Computed values

1. h-BN (P63/mmc), O on N's site next to O on N's site, at the measured lattice, charge +1, spin 1/2, about Cs symmetry, nucleus: B with 1 N at 1.46 Å and 2 O at 1.56 Å, with the most spin: r2SCAN on HSE06 geometries (remark: in a test radical the isotropic part was over 25% off the all-electron value) isotropic component of the boron-11 hyperfine interaction 561 MHz, axial part b of the boron-11 hyperfine tensor (where A∥ = a + 2b) 39.1 MHz